At the DFT-HSE06 level, Sc on Al's site next to a vacancy of Al in wurtzite AlN in P63mc (charge -2, spin 1/2, about C1 symmetry, nucleus: Al with 4 N at 1.86 to 1.89 Å, 1.89 Å from the atom with the most spin) (remark: the isotropic part lacks core polarization) shows a smallest-magnitude principal value of the ²⁷Al hyperfine tensor of -23.1 MHz, an intermediate-magnitude principal value of the ²⁷Al hyperfine tensor of -26.7 MHz and a ²⁷Al principal hyperfine constant Aii (largest in magnitude) of -27.2 MHz.